Calculated properties

Q: What does PET-MAD-S 1.6 (machine-learned potential) give for SrLaBi (I4/mmm)?
A: The lowest optical phonon at the zone centre (negative if imaginary) is 35.08 cm⁻¹.

Q: What does EAM (force field) give for Ta₂Mo (Fmmm)?
A: The lowest optical phonon at the zone centre (negative if imaginary) is 73.29 cm⁻¹.

Q: What does PET-OMat-S (machine-learned potential) give for Bi₂Sb₂Se₃Te₃ (Cm)?
A: The lowest optical phonon at the zone centre (negative if imaginary) is 33.13 cm⁻¹.

Q: What does PBE give for Sc₂InAlN₄ (C2/m)?
A: The lowest optical phonon at the zone centre (negative if imaginary) is 145.4 cm⁻¹ and the mean electronic relative permittivity is 8.416.

Task: estimate the PBE result for MnSnGe (P4/nmm) (remark: not the ground state).
Answer: lowest optical phonon at the zone centre (negative if imaginary) -43.74 cm⁻¹

Q: What does PET-OMat-S (machine-learned potential) give for Ge₃C (P6̄m2)?
A: The lowest optical phonon at the zone centre (negative if imaginary) is 47.12 cm⁻¹.

Task: estimate the LDA result for NbSiC₂ (P6₃mc).
Answer: lowest optical phonon at the zone centre (negative if imaginary) 83.36 cm⁻¹

Q: What does rigid-ion Morse (force field) give for ScAlO3 (R3c)?
A: The lowest optical phonon at the zone centre (negative if imaginary) is 216.1 cm⁻¹.